First-principles data

(010)-oriented ZnCdMgTe$_{3}$ surface in Imm2, 11.2 Å thick; HISS; computed smallest direct gap 2.860 eV